Calculated properties

We ran r2SCAN on cubic NiMnTaTi (F-43m) (+1% biaxial strain in the (001) plane, other dimensions held) and found that its density of states within about 0.2 eV of the Fermi level is 1.113 states/eV per atom, its mean Fermi velocity is 2.756 10⁵ m/s, its energy relative to the unstrained cell is 3.935 meV/atom and its mean in-plane stress, positive in tension is 4.446 GPa.
We ran PBEsol on cubic ruthenium (Fm-3m) and found that its density of states within about 0.2 eV of the Fermi level is 1.034 states/eV per atom, its mean Fermi velocity is 7.034 10⁵ m/s, its shear modulus (Hill average) is 199.7 GPa, its Young's modulus (Hill average) is 502.2 GPa, its energy relative to the hcp structure is 116.7 meV/atom and its Poisson's ratio (Hill average) is 0.257. Experimentally, Ru (P63/mmc) has a shear modulus of 172 GPa and a Young's modulus of 412 GPa. Experimentally, Ru (hcp, P63/mmc) has a Poisson's ratio of 0.25.
When rutile iridium oxide (+3% uniaxial strain along [001], other dimensions held) is calculated with LAK, the density of states within about 0.2 eV of the Fermi level is 0.539 states/eV per atom, the energy relative to the unstrained cell is 17.50 meV/atom and the uniaxial stress, positive in tension is 17.36 GPa.
We ran optB88-vdW on cubic InZnIrZr (F-43m) (+1% uniaxial strain along [110]) and found that its density of states within about 0.2 eV of the Fermi level is 0.271 states/eV per atom, its mean Fermi velocity is 2.726 10⁵ m/s, its energy relative to the unstrained cell is 0.076 meV/atom and its uniaxial stress, positive in tension is 0.203 GPa.
When TaPt2 (Cmcm) (+4.5% shear strain between [001] and [100]) is calculated with r²SCAN+rVV10, the density of states within about 0.2 eV of the Fermi level is 0.356 states/eV per atom.
We ran HISS on tetragonal SnNiCa (P4/nmm) and found that its density of states within about 0.2 eV of the Fermi level is 0.498 states/eV per atom.
When BaLa3Pd (Pm-3m) is calculated with SCAN+rVV10, the density of states within about 0.2 eV of the Fermi level is 2.213 states/eV per atom.
We ran WC on cubic Al2Rh6B (Fm-3m) and found that its density of states within about 0.2 eV of the Fermi level is 0.735 states/eV per atom.
When FeSi-type GaPd (on the lattice of PdAl) is calculated with r2SCAN, the density of states within about 0.2 eV of the Fermi level is 0.253 states/eV per atom.
When orthorhombic IrPt (Pmmn) is calculated with vdW-DF-cx, the density of states within about 0.2 eV of the Fermi level is 1.142 states/eV per atom and the mean Fermi velocity is 3.997 10⁵ m/s.
When rhombohedral Ir3Ca2Si (R-3m) is calculated with MS2, the density of states within about 0.2 eV of the Fermi level is 0.656 states/eV per atom.
When Pd3Ag (Pmm2) is calculated with HSE06, the density of states within about 0.2 eV of the Fermi level is 0.676 states/eV per atom and the mean Fermi velocity is 4.200 10⁵ m/s.